formula	symmetry	theory	N(E) within ~0.4 eV of EF [states/eV per atom]
Nb2W5C2N5	P-6m2, no. 187	HSE06	0.282